DFT results

r2SCAN meta-GGA run on cubic molybdenum in Im3̄m, (112) CTB, ε_xx = ε_yy = −2%, with x and y in the plane (remark: rough) finished: expansion normal to the fault plane = 0.08 Å
scalar-relativistic MP2 run on isolated neutral Pt–Hg atom pair, collision treated classically, repulsive wall only, lowest state found, as a function of relative translational energy (remark: not checked against measurements) finished: diffusion cross-section Q⁽¹⁾ at E = 100 eV = 5.95 Å², diffusion cross-section Q⁽¹⁾ at E = 300 eV = 3.98 Å²
r²SCAN ΔSCF on r²SCAN+rVV10 geometries run on bare RuAl(110), C atom (bonded to 3 H and Al; one of 2 alike) of intact adsorbed AlHMe2, coverage 1.00 per nm² (remark: its lab check passed, but had no case like this; partly dissociated, with a bond stretched by over 18%; at best metastable, as a reacted form is lower) finished: C 1s core-level binding energy relative to E_F (calibrated against one experimental peak) = 282.56 eV
PBEsol with spin–orbit coupling + Landauer transport run on P at the Σ5 (210)[001] symmetric tilt grain boundary in fcc Ir, substituting for Ir, 1.21 solute atoms per nm² (remark: the same calculation in r2SCAN missed its lab check on pure metals' clean boundaries; may not be converged) finished: ΔRA relative to the clean boundary = 0.096 fΩ m², specific resistance = 0.593 fΩ m², mean electron reflectance = 53.7 %, Landauer–Büttiker conductance per unit area = 0.9055 ×10¹⁵ S/m²
HSE06 ΔSCF on r²SCAN+rVV10 geometries run on gaseous titanium tetraiodide (TiI4), Ti atom (bonded to 4 I), molecule in vacuo (remark: its calibration, in a metal, may not carry over; less sure for a transition metal in a compound) finished: Ti 2p3/2 core ionization energy (vacuum-level reference, calibrated using one measured peak) = 463.08 eV
r²SCAN molecular dynamics run on pristine tungsten (100) surface, one impact of a neutral 25 eV He atom, 0° off-normal, 0 K slab, initial line of flight 1.36 Å from W in the top layer and 1.23 Å from W at z = 1.5 Å, depth z positive into the slab from the outermost host atom (remark: one trajectory, not a mean) finished: increase in potential energy at t = 12.2 fs = 8.21 eV, increase in potential energy at t = 14.7 fs = 12.33 eV, increase in potential energy at t = 19.1 fs = 16.01 eV, increase in potential energy at t = 27.4 fs = 7.58 eV, increase in potential energy at t = 42.1 fs = 10.28 eV, increase in potential energy at t = 54.6 fs = 10.60 eV
r2SCAN meta-GGA run on amorphous-phase Ga₂O₃, Ga atom (neighbours O at 1.83, 1.85, 1.85 and 1.90 Å; nearest metal Ga at 2.80 Å), non-defective cell, melt-quench realization 1 (remark: not checked against measurements; a learned potential made the glass) finished: initial-state Ga 1s core-level shift (CLS) from the mean Ga binding energy in the defect-free film = 0.19 eV
r2SCAN meta-GGA run on a-InGaO (In:Ga = 1:1), O atom (bonded to 3 In and 1 Ga; 3.92 Å from the defect) at interstitial H (charge +1; as a hydroxyl; nearest metals Ga at 2.5 Å, Ga at 2.7 Å, In at 2.7 Å, In at 2.7 Å and Ga at 2.8 Å) (remark: not checked against measurements; a learned potential made the glass; without the cell's charged background, about 0.2 eV higher per unit of positive charge; with the core hole its sign may differ) finished: initial-state O 1s core-level shift (CLS) from the mean O binding energy in the defect-free film = -0.49 eV, change in the atom's initial-state O 1s binding energy on introducing the defect = 0.17 eV
r²SCAN+rVV10 run on a 3-atom Au cluster on bare β-Mo2N(001), unreacted with the surface (remark: this method missed its lab check; the slab's magnetism may be an artefact; the flat form isn't level) finished: energy of the heaped or upright form less the flat-lying form = 3.23 eV
B2GP-PLYP-D3(BJ)//ωB97X-D3(BJ) run on gas-phase ion-pair formation e⁻ + Zr(OiPr) → Zr⁺ + OiPr⁻ + e⁻ (remark: not checked against measurements; spin-contaminated; an atom's spin-orbit lowering may be too small) finished: thermodynamic energy threshold E_thr at 0 K = 9.70 eV
r2SCAN meta-GGA run on layered h-Al₀.₆₇Sc₀.₃₃N (constrained flat) with 12.5 cat.% Mg and charge-compensating nitrogen vacancies (4.17% of N sites), stress-free, Al₂₆Sc₁₆Mg₆N₄₆ SQS supercell, one configuration (remark: not checked against measurements) finished: E − E_wz = 20.6 meV per formula unit
r²SCAN-D4//ωB97X-D3(BJ) run on gaseous Zn(iPr)2, name: diisopropylzinc (remark: this method's mean absolute error is over its lab check's limit) finished: IE_v = 7.74 eV